DFT-r2SCAN predicts that O3-type NaTiS2 has a density of states within about 0.2 eV of the Fermi level of 0.317 states/eV per atom, a mean Fermi velocity of 2.542 10⁵ m/s, a spin polarisation near the Fermi level of 85.67 % and a largest spin moment on one atom of 0.828 μB.
DFT-PBE gives orthorhombic NiGe (+1% equibiaxial strain in (001)) a density of states within about 0.2 eV of the Fermi level of 0.288 states/eV per atom.